Y6AgS5 [C2/m, monoclinic] by r²SCAN → real part of the dielectric constant at a wavelength of 633 nm -10, ε2 at 633 nm 11